compound & case & functional & remark & shortest lattice parameter of the pseudocubic cell [Å] & median of the three pseudocubic lattice parameters [Å] & long-axis lattice parameter of the pseudocubic cell [Å] \\
\hline
t-Hf$_{0.5}$Zr$_{0.5}$O$_2$:Ba (P42/nmc) with 3.12% Ba on the cation sublattice and 1.56% charge-compensating V_O on the O sublattice & clamped to the polar phase's (001) plane at -2% biaxial strain, in its own lowest orientation, one quasi-random Zr16Hf15BaO63 cell & DFT (LDA) & not checked against measurements; the tetragonal cell is distorted, and is tetragonal only on average & 4.899 & 5.113 & 5.129 \\
12.5 cat.% P-doped tetragonal Hf$_{0.5}$Zr$_{0.5}$O$_2$ (P42/nmc) with compensating vacancies on 3.12% of cation sites & stress-free, one quasi-random Zr14Hf13P4O64 cell & r²SCAN+rVV10 & not checked against measurements; the tetragonal cell is distorted, and is tetragonal only on average & 5.026 & 5.031 & 5.277 \\
Gd:HfO$_2$ in the antipolar Pbca phase, 12.5 cation% Gd, with compensating V_O on 3.12% of O sites & stress-free, one quasi-random Hf28Gd4O62 cell & DFT (LDA) & not checked against measurements & 5.007 & 5.070 & 5.204 \\
monoclinic (P21/c) Hf0.5Zr0.5O2 with Ge on 3.12% of the cation sites and Ti on 3.12% of the cation sites & stress-free, one quasi-random Hf15Zr15GeTiO64 cell & DFT (LDA) & not checked against measurements & 5.050 & 5.131 & 5.231 \\
monoclinic HfO$_2$, space group P21/c, doped with aluminum (6.25% of cation sites) and containing 1.56% compensating oxygen vacancies & clamped to the polar phase's (001) plane at -1% biaxial strain, in its own lowest orientation, one quasi-random Hf30Al2O63 cell & DFT (LDA) & not checked against measurements & 4.909 & 5.115 & 5.238 \\
HfO$_2$ in the polar orthorhombic Pca2_1 phase & clamped to the polar phase's (001) plane at +3% biaxial strain, in its own lowest orientation & DFT-r2SCAN & not checked against measurements & 4.949 & 5.181 & 5.404 \\
polar orthorhombic (Pca21) ZrO2 & clamped to the polar phase's (111) plane at -3% biaxial strain, in its own lowest orientation & DFT-PBEsol & not checked against measurements & 5.007 & 5.019 & 5.187 \\
monoclinic Hf$_{0.5}$Zr$_{0.5}$O$_2$, space group P21/c, doped with samarium (12.5% of cation sites) and containing 3.12% compensating oxygen vacancies & stress-free, one quasi-random Hf14Zr14Sm4O62 cell & DFT-HSE06 & not checked against measurements & 5.195 & 5.229 & 5.348 \\
tetragonal P42/nmc phase of Hf$_{0.5}$Zr$_{0.5}$O$_2$ with Gd (6.25% of cation sites) and Ga (6.25% of cation sites), charge-balanced by vacancies on 3.12% of the O sublattice & stress-free, one quasi-random Hf14Zr14Gd2Ga2O62 cell & DFT-r2SCAN & not checked against measurements & 5.092 & 5.133 & 5.134 \\
monoclinic (P21/c) Hf0.5Zr0.5O2 with Al on 6.25% of the cation sites and compensating vacancies on 1.56% of the O sites & clamped to the polar phase's (111) plane at -2% biaxial strain, in its own lowest orientation, one quasi-random Hf15Zr15Al2O63 cell & DFT-PBEsol & not checked against measurements; the monoclinic phase is strongly distorted & 5.019 & 5.144 & 5.317 \\
tetragonal P42/nmc phase of HfO$_2$ with Si on 3.12% of the cation sublattice and charge-uncompensated vacancies on 3.12% of the O sublattice & stress-free, one quasi-random Hf31SiO62 cell & DFT-r2SCAN & not checked against measurements; the tetragonal cell has distorted in this method & 5.050 & 5.065 & 5.195 \\
polar o-HfO$_2$ with 6.25% of the cations replaced by Ce & clamped to the polar phase's (001) plane at +2% biaxial strain, in its own lowest orientation, one quasi-random Hf30Ce2O64 cell & DFT (LDA) & not checked against measurements & 4.939 & 5.106 & 5.304 \\